First-principles data

[HSE06 hybrid DFT] MnNiTl2O6 (space group P2_1/c), carriers: electrons (remark: without spin-orbit coupling): smallest principal electron effective mass (HSE06) = 0.29 m0, effective mass m* of electrons along the axis of largest mass from the HSE06 hybrid functional = 0.31 m0, electron density-of-states effective mass (HSE06) = 0.19 m0, assured DOS mass m_d* for electrons from HSE06 = 0.19 m0, n-type Fermi surface complexity factor N_v*K* from HSE06 = 0.5, assured electron complexity factor (HSE06) = 0.5
[HSE06 hybrid DFT] MgZnTe2 (space group R3m), carriers: electrons: smallest principal electron effective mass (HSE06) = 0.13 m0, effective mass m* of electrons along the axis of largest mass from the HSE06 hybrid functional = 0.22 m0, assured DOS mass m_d* for electrons from HSE06 = 0.15 m0, n-type Fermi surface complexity factor N_v*K* from HSE06 = 1, assured electron complexity factor (HSE06) = 1, minimum vertical separation between the two lowest conduction bands near the CBM (HSE06) = 1.42 eV
[HSE06 hybrid DFT] Si8BC8P (space group P3m1), carriers: electrons: smallest principal electron effective mass (HSE06) = 0.30 m0, effective mass m* of electrons along the axis of largest mass from the HSE06 hybrid functional = 0.53 m0, assured DOS mass m_d* for electrons from HSE06 = 0.79 m0, n-type Fermi surface complexity factor N_v*K* from HSE06 = 3.3, assured electron complexity factor (HSE06) = 3.3, minimum vertical separation between the two lowest conduction bands near the CBM (HSE06) = 0.40 eV
[HSE06 hybrid DFT] β-In2Se3 (space group R-3m), carriers: both: smallest principal electron effective mass (HSE06) = 0.16 m0, effective mass m* of electrons along the axis of largest mass from the HSE06 hybrid functional = 0.23 m0, assured DOS mass m_d* for electrons from HSE06 = 0.45 m0, n-type Fermi surface complexity factor N_v*K* from HSE06 = 3.3, assured electron complexity factor (HSE06) = 3.3, minimum vertical separation between the two lowest conduction bands near the CBM (HSE06) = 2.96 eV
[HSE06 hybrid DFT] GeSbS (space group P222_1), carriers: electrons: smallest principal electron effective mass (HSE06) = 0.36 m0, effective mass m* of electrons along the axis of largest mass from the HSE06 hybrid functional = 1.49 m0, assured DOS mass m_d* for electrons from HSE06 = 0.31 m0, n-type Fermi surface complexity factor N_v*K* from HSE06 = 2.5, assured electron complexity factor (HSE06) = 1, minimum vertical separation between the two lowest conduction bands near the CBM (HSE06) = 0.17 eV
[HSE06 hybrid DFT] Li2SiP2 (space group Fdd2), carriers: both: smallest principal electron effective mass (HSE06) = 0.29 m0, effective mass m* of electrons along the axis of largest mass from the HSE06 hybrid functional = 0.62 m0, assured DOS mass m_d* for electrons from HSE06 = 0.42 m0, n-type Fermi surface complexity factor N_v*K* from HSE06 = 1, assured electron complexity factor (HSE06) = 1, minimum vertical separation between the two lowest conduction bands near the CBM (HSE06) = 0.18 eV